First-principles data

hexagonal NbSiC$_2$ (space group P6$_3$mc), P = 12 GPa / DFT-r2SCAN / electronic DOS g(E$_F$) 0.375 states/eV per atom
monoclinic ordered Sn$_{0.125}$Si$_{0.875}$ (space group Pm) / GFN1-xTB (tight binding) / elastic-constant Debye temperature T$_D$ 433.9 K
Sr3MgNb2O9 (space group P-3m1), +0.5% uniaxial strain along [11-20] / RPBE (remark: doubtful: it includes the strain energy of another functional's geometry) / strain energy -1.069 meV/atom
hexagonal lithium barium arsenide LiBaAs (space group P$\bar{6}$m2) / DFT-PBE / theoretical min. direct gap 0.632 eV
rhombohedral ordered In$_{0.5}$Ga$_{0.5}$P$_{0.75}$As$_{0.25}$ (space group R3m), uniaxially strained by +3% along [0001] / MACE-MPA-0 (machine-learned potential) / strain energy 6.839 meV/atom / longitudinal stress in uniaxial tension (+) or compression (−) 3.004 GPa
rhombohedral ordered GeS$_{0.4}$Se$_{0.6}$ (space group R$\bar{3}$m) / DFT-PBE / lattice constant a 3.941 Å / c-axis lattice parameter 48.23 Å / crystallographic density D$_x$ 5.101 g/cm^3 / average distance from each atom to its closest neighbor 2.771 Å
trigonal HfSnS$_2$Se$_2$ (space group P3m1), -2.25% strain along [11$\bar{2}$0], no Poisson relaxation / DFT (LDA) / theoretical band gap 0.36 eV
ZrTiO4 (space group I-4m2), -2.4% uniaxial strain along [110] / DFT-PBEsol / strain energy 3.118 meV/atom / longitudinal stress in uniaxial tension (+) or compression (−) -3.158 GPa
VPt3 (space group Pm-3m), -1% biaxial strain in the (111) plane / DFT-r2SCAN / theoretical band gap 0.00 eV
cubic potassium copper bismuth bromide K$_2$CuBiBr$_6$ (space group Fm$\bar{3}$m), fixed K$_2$CuBiI$_6$ cell / DFT-HSE06 / theoretical band gap 1.98 eV
trigonal calcium cadmium zinc sulfide CaCdZnS$_3$ (space group P3m1) / GW (G₀W₀@PBE) / theoretical min. direct gap 2.474 eV
cubic lead germanide PbGe (space group F$\bar{4}$3m), uniaxially strained by -0.8% along [111] / DFT-PBEsol / mean density of states in a window of roughly ±0.2 eV centred on E$_F$ 0.161 states/eV per atom / average v$_F$ 8.194 10⁵ m/s / strain energy 0.494 meV/atom / longitudinal stress in uniaxial tension (+) or compression (−) -0.594 GPa